DFT results

TiRuSi (space group Ima2), crystal structure from r2SCAN, cell edges c, a, b in order of increasing length
functional: GGA-PBEsol
specific Sharvin conductance, (111) plane: 0.244 ×10¹⁵ S/m²

AgCd (space group Pm-3m)
functional: r2SCAN (VASP)
remark: not checked against measurements; the lattice has imaginary phonons at 295 K in one or more functionals
specific Sharvin conductance, (001) plane: 0.830 ×10¹⁵ S/m²
specific Sharvin conductance, (110) plane: 0.799 ×10¹⁵ S/m²
specific Sharvin conductance, (111) plane: 0.850 ×10¹⁵ S/m²
direction-averaged specific Sharvin conductance: 0.826 ×10¹⁵ S/m²

Ta3AlC2 MAX phase
functional: TASK
remark: not checked against measurements
specific Sharvin conductance, (0001) plane: 0.0796 ×10¹⁵ S/m²
specific Sharvin conductance, (10-10) plane: 0.0962 ×10¹⁵ S/m²
specific Sharvin conductance, (11-20) plane: 0.0972 ×10¹⁵ S/m²
specific Sharvin conductance, (10-11) plane: 0.0960 ×10¹⁵ S/m²
direction-averaged specific Sharvin conductance: 0.0925 ×10¹⁵ S/m²

Ta6Zn7 (space group R-3m), r2SCAN structure
functional: LAK
specific Sharvin conductance, (0001) plane: 0.299 ×10¹⁵ S/m²
specific Sharvin conductance, (10-10) plane: 0.207 ×10¹⁵ S/m²
specific Sharvin conductance, (11-20) plane: 0.206 ×10¹⁵ S/m²
specific Sharvin conductance, (10-11) plane: 0.211 ×10¹⁵ S/m²

β-ZrSi (space group Cmcm), crystal structure from r2SCAN, cell edges c, a, b in order of increasing length
functional: HSE
specific Sharvin conductance, (001) plane: 0.339 ×10¹⁵ S/m²
specific Sharvin conductance, (100) plane: 0.299 ×10¹⁵ S/m²
specific Sharvin conductance, (010) plane: 0.292 ×10¹⁵ S/m²
specific Sharvin conductance, (110) plane: 0.304 ×10¹⁵ S/m²
specific Sharvin conductance, (101) plane: 0.299 ×10¹⁵ S/m²
specific Sharvin conductance, (011) plane: 0.341 ×10¹⁵ S/m²

SrZnSb2 (space group Pnma), r2SCAN-relaxed structure, b < c < a
functional: LAK
remark: without dispersion, so weakly bound layers or chains may lie too far apart; its Fermi surface is small, so slight doping could change this greatly
specific Sharvin conductance, (001) plane: 0.0193 ×10¹⁵ S/m²
specific Sharvin conductance, (100) plane: 0.0177 ×10¹⁵ S/m²
specific Sharvin conductance, (010) plane: 0.0214 ×10¹⁵ S/m²
specific Sharvin conductance, (110) plane: 0.0212 ×10¹⁵ S/m²
specific Sharvin conductance, (101) plane: 0.0192 ×10¹⁵ S/m²
specific Sharvin conductance, (011) plane: 0.0207 ×10¹⁵ S/m²

anti-NiAs-type RhB
functional: HSE
remark: not checked against measurements
specific Sharvin conductance, (0001) plane: 0.468 ×10¹⁵ S/m²
specific Sharvin conductance, (10-10) plane: 0.317 ×10¹⁵ S/m²
specific Sharvin conductance, (11-20) plane: 0.323 ×10¹⁵ S/m²
specific Sharvin conductance, (10-11) plane: 0.390 ×10¹⁵ S/m²
direction-averaged specific Sharvin conductance: 0.382 ×10¹⁵ S/m²

TiN
functional: RPBE
remark: not checked against measurements
specific Sharvin conductance, (001) plane: 1.10 ×10¹⁵ S/m²
specific Sharvin conductance, (110) plane: 1.23 ×10¹⁵ S/m²
specific Sharvin conductance, (111) plane: 1.30 ×10¹⁵ S/m²
direction-averaged specific Sharvin conductance: 1.22 ×10¹⁵ S/m²

hcp Sr, geometry optimized at the r²SCAN level
functional: r2SCAN + spin-orbit coupling
specific Sharvin conductance, (0001) plane: 0.312 ×10¹⁵ S/m²
specific Sharvin conductance, (10-10) plane: 0.216 ×10¹⁵ S/m²
specific Sharvin conductance, (11-20) plane: 0.222 ×10¹⁵ S/m²
specific Sharvin conductance, (10-11) plane: 0.260 ×10¹⁵ S/m²

Ca2Cu6P5 (space group I4/mmm), geometry optimized at the r²SCAN level
functional: HSE
specific Sharvin conductance, (001) plane: 0.145 ×10¹⁵ S/m²
specific Sharvin conductance, (100) plane: 0.241 ×10¹⁵ S/m²
specific Sharvin conductance, (110) plane: 0.237 ×10¹⁵ S/m²
specific Sharvin conductance, (101) plane: 0.241 ×10¹⁵ S/m²
specific Sharvin conductance, (111) plane: 0.237 ×10¹⁵ S/m²

FeSi-type PdAl
functional: HSE
remark: not checked against measurements
specific Sharvin conductance, (001) plane: 0.414 ×10¹⁵ S/m²
specific Sharvin conductance, (110) plane: 0.402 ×10¹⁵ S/m²
specific Sharvin conductance, (111) plane: 0.417 ×10¹⁵ S/m²
direction-averaged specific Sharvin conductance: 0.412 ×10¹⁵ S/m²

Sr3Al2Sn2 (space group Immm), crystal structure from r²SCAN, cell edges a, b, c in order of increasing length
functional: LAK
specific Sharvin conductance, (001) plane: 0.0528 ×10¹⁵ S/m²
specific Sharvin conductance, (100) plane: 0.206 ×10¹⁵ S/m²
specific Sharvin conductance, (010) plane: 0.183 ×10¹⁵ S/m²
specific Sharvin conductance, (110) plane: 0.201 ×10¹⁵ S/m²
specific Sharvin conductance, (101) plane: 0.202 ×10¹⁵ S/m²
specific Sharvin conductance, (011) plane: 0.178 ×10¹⁵ S/m²

skutterudite SrRu4Sb12, geometry optimized at the r²SCAN level
functional: r²SCAN
specific Sharvin conductance, (001) plane: 0.135 ×10¹⁵ S/m²
specific Sharvin conductance, (110) plane: 0.140 ×10¹⁵ S/m²
specific Sharvin conductance, (111) plane: 0.143 ×10¹⁵ S/m²

LaB2C2 (space group P4/mbm), geometry optimized at the r²SCAN level
functional: r²SCAN
specific Sharvin conductance, (001) plane: 0.334 ×10¹⁵ S/m²
specific Sharvin conductance, (100) plane: 0.479 ×10¹⁵ S/m²
specific Sharvin conductance, (110) plane: 0.483 ×10¹⁵ S/m²
specific Sharvin conductance, (101) plane: 0.391 ×10¹⁵ S/m²
specific Sharvin conductance, (111) plane: 0.411 ×10¹⁵ S/m²

Li3In2 (space group R-3m), geometry optimized at the r²SCAN level
functional: r2SCAN + spin-orbit coupling
specific Sharvin conductance, (0001) plane: 0.367 ×10¹⁵ S/m²
specific Sharvin conductance, (10-10) plane: 0.456 ×10¹⁵ S/m²
specific Sharvin conductance, (11-20) plane: 0.457 ×10¹⁵ S/m²
specific Sharvin conductance, (10-11) plane: 0.437 ×10¹⁵ S/m²

B1 HfC, geometry optimized at the r²SCAN level
functional: r2SCAN + spin-orbit coupling
specific Sharvin conductance, (001) plane: 0.236 ×10¹⁵ S/m²
specific Sharvin conductance, (110) plane: 0.248 ×10¹⁵ S/m²
specific Sharvin conductance, (111) plane: 0.258 ×10¹⁵ S/m²

Hf5Rh2In4 (space group Pbam), r2SCAN structure, axes c < a < b
functional: LAK
specific Sharvin conductance, (001) plane: 0.359 ×10¹⁵ S/m²
specific Sharvin conductance, (100) plane: 0.125 ×10¹⁵ S/m²
specific Sharvin conductance, (010) plane: 0.0762 ×10¹⁵ S/m²
specific Sharvin conductance, (110) plane: 0.119 ×10¹⁵ S/m²
specific Sharvin conductance, (101) plane: 0.336 ×10¹⁵ S/m²
specific Sharvin conductance, (011) plane: 0.353 ×10¹⁵ S/m²

LaRhIn2 (space group Cmcm), at the r2SCAN equilibrium geometry, lattice constants ordered a < c < b
functional: HSE
specific Sharvin conductance, (111) plane: 0.359 ×10¹⁵ S/m²

YRu2Si2 (space group I4/mmm)
functional: LAK
remark: not checked against measurements
specific Sharvin conductance, (001) plane: 0.675 ×10¹⁵ S/m²
specific Sharvin conductance, (100) plane: 0.524 ×10¹⁵ S/m²
specific Sharvin conductance, (110) plane: 0.497 ×10¹⁵ S/m²
specific Sharvin conductance, (101) plane: 0.554 ×10¹⁵ S/m²
specific Sharvin conductance, (111) plane: 0.502 ×10¹⁵ S/m²
direction-averaged specific Sharvin conductance: 0.571 ×10¹⁵ S/m²

B2 LaMg, geometry optimized at the r²SCAN level
functional: HSE
specific Sharvin conductance, (001) plane: 0.397 ×10¹⁵ S/m²
specific Sharvin conductance, (110) plane: 0.463 ×10¹⁵ S/m²
specific Sharvin conductance, (111) plane: 0.490 ×10¹⁵ S/m²

Ba2Pd5Ge4 (space group Cmce), crystal structure from r2SCAN, cell edges c, a, b in order of increasing length
functional: GGA-PBEsol
specific Sharvin conductance, (001) plane: 0.318 ×10¹⁵ S/m²
specific Sharvin conductance, (100) plane: 0.254 ×10¹⁵ S/m²
specific Sharvin conductance, (010) plane: 0.185 ×10¹⁵ S/m²
specific Sharvin conductance, (110) plane: 0.231 ×10¹⁵ S/m²
specific Sharvin conductance, (101) plane: 0.311 ×10¹⁵ S/m²
specific Sharvin conductance, (011) plane: 0.300 ×10¹⁵ S/m²

IrSn4 (space group Ccce), crystal structure from r2SCAN, cell edges c, a, b in order of increasing length
functional: GGA-PBEsol
specific Sharvin conductance, (111) plane: 0.414 ×10¹⁵ S/m²

La5RuPb3 (space group P63/mcm), geometry optimized at the r²SCAN level
functional: LAK
specific Sharvin conductance, (0001) plane: 0.294 ×10¹⁵ S/m²
specific Sharvin conductance, (10-10) plane: 0.131 ×10¹⁵ S/m²
specific Sharvin conductance, (11-20) plane: 0.132 ×10¹⁵ S/m²
specific Sharvin conductance, (10-11) plane: 0.237 ×10¹⁵ S/m²

K2SnBi (space group Pbcm), crystal structure from r2SCAN, cell edges c, a, b in order of increasing length
functional: r²SCAN
remark: without dispersion, so weakly bound layers or chains may lie too far apart
specific Sharvin conductance, (001) plane: 0.167 ×10¹⁵ S/m²
specific Sharvin conductance, (100) plane: 0.0214 ×10¹⁵ S/m²
specific Sharvin conductance, (010) plane: 0.0214 ×10¹⁵ S/m²
specific Sharvin conductance, (110) plane: 0.0232 ×10¹⁵ S/m²
specific Sharvin conductance, (101) plane: 0.123 ×10¹⁵ S/m²
specific Sharvin conductance, (011) plane: 0.152 ×10¹⁵ S/m²